First-principles data

r2SCAN+rVV10 predicts that monoclinic C8H8I2 (P21/c) has a m*_DOS (electrons) of 1.3 m_0, an effective density of states in the conduction band at room temperature of 3.7e+19 per cm³, an E_CB2 − E_CB1 of 0.26 eV, a hole eff. mass of 4.7 m_0, a m_h* (DOS) of 8.5 m_0 and a N_V (300 K) of 6.2e+20 per cm³. r²SCAN predicts that monoclinic Li3TbY2S6 (C2/m) has a m*_DOS (electrons) of 1.2 m_0, an effective density of states in the conduction band at room temperature of 3.4e+19 per cm³, an E_CB2 − E_CB1 of 0.61 eV, a hole eff. mass of 0.97 m_0, a m_h* (DOS) of 2.7 m_0 and a N_V (300 K) of 1.1e+20 per cm³. r²SCAN predicts that Na2PtIr2S6 (C2/m) has a m*_DOS (electrons) of 2.2 m_0, an effective density of states in the conduction band at room temperature of 8.3e+19 per cm³, an E_CB2 − E_CB1 of 0.31 eV, a hole eff. mass of 1.3 m_0, a m_h* (DOS) of 5.0 m_0 and a N_V (300 K) of 2.8e+20 per cm³. r2SCAN+U gives cubic cesium hexafluoromanganate(IV) (Cs2MnF6) (Fm-3m) a m*_DOS (electrons) of 6.7 m_0, an effective density of states in the conduction band at room temperature of 4.4e+20 per cm³, a gap to the next-higher conduction band in the same spin channel of 0.05 eV, a ΔE from CBM to opposite-spin CBM of 0.68 eV, a hole eff. mass of 7.0 m_0 and a m_h* (DOS) of 7.5 m_0. r²SCAN gives cubic Ra2MgPuO6 (Fm-3m) a m*_DOS (electrons) of 23 m_0, an effective density of states in the conduction band at room temperature of 2.8e+21 per cm³, a gap to the next-higher conduction band in the same spin channel of 0.00 eV, a hole eff. mass of 4.9 m_0, a m_h* (DOS) of 4.9 m_0 and a N_V (300 K) of 2.7e+20 per cm³. r²SCAN gives monoclinic K5BiO5 (C2/c) a m*_DOS (electrons) of 0.60 m_0, an effective density of states in the conduction band at room temperature of 1.2e+19 per cm³, an E_CB2 − E_CB1 of 0.73 eV, a hole eff. mass of 23 m_0, a m_h* (DOS) of 20 m_0 and a N_V (300 K) of 2.3e+21 per cm³. r2SCAN+rVV10 predicts that rhombohedral Tl2CdSnBr6 (R3) has a m*_DOS (electrons) of 0.82 m_0, an effective density of states in the conduction band at room temperature of 1.9e+19 per cm³, an E_CB2 − E_CB1 of 1.53 eV, a hole eff. mass of 0.92 m_0, a m_h* (DOS) of 2.7 m_0 and a N_V (300 K) of 1.1e+20 per cm³. r2SCAN+U predicts that trigonal Rb3Zn2CoF9 (P-3m1) has a m*_DOS (electrons) of 25 m_0, an effective density of states in the conduction band at room temperature of 3.2e+21 per cm³, a gap to the next-higher conduction band in the same spin channel of 0.24 eV, a m_h* (DOS) of 26 m_0, a N_V (300 K) of 3.2e+21 per cm³ and an energy separation to the next valence band of the same spin of 0.00 eV. r²SCAN gives triclinic Li11Nb12O36 (P1) a m*_DOS (electrons) of 2.0 m_0, an effective density of states in the conduction band at room temperature of 7.2e+19 per cm³, a gap to the next-higher conduction band in the same spin channel of 2.47 eV, a ΔE from CBM to opposite-spin CBM of 2.51 eV, a hole eff. mass of 9.3 m_0 and a m_h* (DOS) of 3.4 m_0. r2SCAN+rVV10 gives trigonal RbKZrBr6 (P-31c) a m*_DOS (electrons) of 14 m_0, an effective density of states in the conduction band at room temperature of 1.3e+21 per cm³, an E_CB2 − E_CB1 of 0.00 eV, a hole eff. mass of 4.1 m_0, a m_h* (DOS) of 11 m_0 and a N_V (300 K) of 9.7e+20 per cm³. r2SCAN+rVV10 predicts that Ga2Te3 (Imm2) has a m*_DOS (electrons) of 0.77 m_0, an effective density of states in the conduction band at room temperature of 1.7e+19 per cm³, an E_CB2 − E_CB1 of 0.08 eV, a hole eff. mass of 0.59 m_0, a m_h* (DOS) of 1.1 m_0 and a N_V (300 K) of 2.7e+19 per cm³. In the lab, Ga2Te3 (α, cubic, F-43m) shows a hole mass of 0.23 m_e. r2SCAN+rVV10 gives orthorhombic Rb2Pd3Se4 (Fddd) a m*_DOS (electrons) of 2.8 m_0, an effective density of states in the conduction band at room temperature of 1.2e+20 per cm³, an E_CB2 − E_CB1 of 0.22 eV, a hole eff. mass of 1.9 m_0, a m_h* (DOS) of 3.4 m_0 and a N_V (300 K) of 1.5e+20 per cm³. r2SCAN+U predicts that cubic Be3Mn4Ge3O12S (P-43n) has a m*_DOS (electrons) of 0.42 m_0, an effective density of states in the conduction band at room temperature of 6.9e+18 per cm³, a gap to the next-higher conduction band in the same spin channel of 1.59 eV, a hole eff. mass of 10 m_0, a m_h* (DOS) of 14 m_0 and a N_V (300 K) of 1.3e+21 per cm³. r2SCAN+rVV10 predicts that triclinic C16H14N4O4 (P-1) has a m*_DOS (electrons) of 11 m_0, an effective density of states in the conduction band at room temperature of 9.7e+20 per cm³, an E_CB2 − E_CB1 of 0.00 eV, a hole eff. mass of 18 m_0, a m_h* (DOS) of 11 m_0 and a N_V (300 K) of 9.1e+20 per cm³. r²SCAN gives Ba8CaB6N12 (Pm-3m) a m*_DOS (electrons) of 0.68 m_0, an effective density of states in the conduction band at room temperature of 1.4e+19 per cm³, an E_CB2 − E_CB1 of 0.00 eV, a hole eff. mass of 1.3 m_0, a m_h* (DOS) of 3.5 m_0 and a N_V (300 K) of 1.6e+20 per cm³. r2SCAN+rVV10 gives CH4O7P2Pu (P-1) a m*_DOS (electrons) of 22 m_0, an effective density of states in the conduction band at room temperature of 2.5e+21 per cm³, a gap to the next-higher conduction band in the same spin channel of 0.00 eV, a ΔE from CBM to opposite-spin CBM of 0.92 eV, a hole eff. mass of 17 m_0 and a m_h* (DOS) of 8.5 m_0. r2SCAN+rVV10 gives triclinic KCdGeAs2 (P-1) a m*_DOS (electrons) of 0.64 m_0, an effective density of states in the conduction band at room temperature of 1.3e+19 per cm³, an E_CB2 − E_CB1 of 0.38 eV, a hole eff. mass of 0.90 m_0, a m_h* (DOS) of 2.5 m_0 and a N_V (300 K) of 9.8e+19 per cm³. r2SCAN+rVV10 predicts that triclinic C18H8BrClF2O3 (P-1) has a m*_DOS (electrons) of 3.0 m_0, an effective density of states in the conduction band at room temperature of 1.3e+20 per cm³, an E_CB2 − E_CB1 of 0.15 eV, a hole eff. mass of 14 m_0, a m_h* (DOS) of 9.5 m_0 and a N_V (300 K) of 7.3e+20 per cm³. r2SCAN+rVV10 gives triclinic C7H14N2O4 (P-1) a m*_DOS (electrons) of 7.2 m_0, an effective density of states in the conduction band at room temperature of 4.8e+20 per cm³, an E_CB2 − E_CB1 of 0.04 eV, a hole eff. mass of 30 m_0, a m_h* (DOS) of 15 m_0 and a N_V (300 K) of 1.5e+21 per cm³. r2SCAN+rVV10 gives triclinic C11H15NO5 (P-1) a m*_DOS (electrons) of 12 m_0, an effective density of states in the conduction band at room temperature of 1e+21 per cm³, an E_CB2 − E_CB1 of 0.15 eV, a hole eff. mass of 4.9 m_0, a m_h* (DOS) of 7.6 m_0 and a N_V (300 K) of 5.2e+20 per cm³. r²SCAN gives tetragonal Ca2TiO4 (I4/mmm) a m*_DOS (electrons) of 1.9 m_0, an effective density of states in the conduction band at room temperature of 6.5e+19 per cm³, an E_CB2 − E_CB1 of 0.77 eV, a hole eff. mass of 1.5 m_0, a m_h* (DOS) of 3.1 m_0 and a N_V (300 K) of 1.4e+20 per cm³. r2SCAN+rVV10 predicts that monoclinic Ba7B4S13 (C2/c) has a m*_DOS (electrons) of 4.2 m_0, an effective density of states in the conduction band at room temperature of 2.2e+20 per cm³, an E_CB2 − E_CB1 of 0.05 eV, a hole eff. mass of 15 m_0, a m_h* (DOS) of 10 m_0 and a N_V (300 K) of 8.2e+20 per cm³. r²SCAN gives orthorhombic SrCa2WN4 (Pbca) a m*_DOS (electrons) of 2.3 m_0, an effective density of states in the conduction band at room temperature of 8.5e+19 per cm³, an E_CB2 − E_CB1 of 0.00 eV, a hole eff. mass of 6.4 m_0, a m_h* (DOS) of 11 m_0 and a N_V (300 K) of 8.6e+20 per cm³. r2SCAN+U gives monoclinic Ba5SrLa2Fe4O15 (Cc) a m*_DOS (electrons) of 5.3 m_0, an effective density of states in the conduction band at room temperature of 3.1e+20 per cm³, a gap to the next-higher conduction band in the same spin channel of 0.00 eV, a ΔE from CBM to opposite-spin CBM of 0.12 eV, a hole eff. mass of 15 m_0 and a m_h* (DOS) of 5.3 m_0.